- VAu2CuTe4 in P-42m: r2SCAN+rVV10 magnetic moment 0.00 μB/atom
- HfVW in Imma, (100) surface: r²SCAN surface energy γ 2.87 J/m^2
- Sn5Se6 in C2/m: r2SCAN+rVV10 rigidity modulus 19 GPa, Young modulus 48 GPa
- Ni9Si2Sb in P4/mmm: r²SCAN rigidity modulus 102 GPa, Young modulus 265 GPa